First-principles data

| Formula | Space group | System | Functional | Remark | Result |
|---|---|---|---|---|---|
| 2H-molybdenum disulphide | - | niobium-for-molybdenum substitution complexed with a fluorine-for-sulfur substitution, 2H polytype, at the measured lattice, charge 0, atom: Nb with 1 F at 2.22 Å and 5 S at 2.42 to 2.43 Å, part of the defect | r²SCAN ΔSCF | such values missed their lab check, which had only other elements | Nb 3d core-level shift with respect to Nb_Mo in the -1 charge state 0.78 eV; Nb 3d BE shift due to initial-state effects, relative to the Nb-on-Mo defect at q = -1 0.82 eV; final-state component of the Nb 3d CLS (vs. Nb_Mo with q = -1) -0.04 eV |
| monoclinic zirconium dioxide | P2_1/c | niobium-for-zirconium substitution complexed with a chlorine-for-oxygen substitution, charge -2, on the O site with 3 Zr at 2.05 to 2.16 Å, atom: Nb with 5 O at 2.03 to 2.25 Å, 1 Cl at 2.46 Å and 1 Zr at 2.74 Å, part of the defect | r²SCAN ΔSCF | such values missed their lab check, which had only other elements | Nb 3d core-level shift with respect to Nb_Zr in the +1 charge state -4.86 eV; Nb 3d BE shift due to initial-state effects, relative to the Nb-on-Zr defect at q = +1 -4.08 eV; final-state component of the Nb 3d CLS (vs. Nb_Zr with q = +1) -0.78 eV |